DFT results

Formula & Space group & Theory & Remark & Enthalpy of mixing ΔH$_{mix}$ from the Cm end members Al$_{2}$BNP$_{2}$ and Al$_{2}$BNAs$_{2}$ [meV atom⁻¹] \\
\hline
Al$_{4}$B$_{2}$N$_{2}$As$_{3}$P & P1 & LAK & doubtful: it includes the strain energy of another functional's geometry & -1.325 \\